DFT results

1. sodium vanadium molybdenum oxide Na2VMoO6 (P1): r2SCAN+U computed band gap Eg 0.94 eV
2. TlNi3ScHf3Te8 (P3m1): r²SCAN computed band gap Eg 0.56 eV
3. wurtzite-derived CdGeN2: r2SCANh computed band gap Eg 2.18 eV
4. hafnium nitride Hf2N (R-3m): rev-vdW-DF2 computed band gap Eg 0.00 eV